Calculations on TaSc2B6 in P6/mmm with r2SCAN meta-GGA yield a permittivity at 633 nm (ε1) of 8.1 and a permittivity at 633 nm (ε2) of 17. With r2SCAN meta-GGA, we obtain for Zn3ScY2 in P-3m1 a resistivity times mean free path along worst axis of 14.0 ×10⁻¹⁶ Ω m².